Computed values

Within MACE-MPA-0 (machine-learned potential), Y2MoWO8 (space group C2, monoclinic) is found to have a bulk modulus of 138 GPa.
MgLa2 (space group Cmcm, orthorhombic) was studied in HSEsol, where its density of states within about 0.2 eV of the Fermi level equals 0.998 states/eV per atom.
Cu2Al3 (space group P-3m1) was studied in PBEsol, where its resistivity from phonons at 300 K (in the basal plane) equals 6.802 μΩ cm, its resistivity from phonons at 300 K (along c) equals 8.541 μΩ cm, its electron-phonon coupling constant λ equals 0.242 and its electrons' mean free path at 300 K equals 19.45 nm.
AlPSSe3 (space group P1, triclinic) was studied in r2SCAN+D3(BJ) (remark: without LO-TO splitting), where its highest zone-center phonon equals 512 cm-1.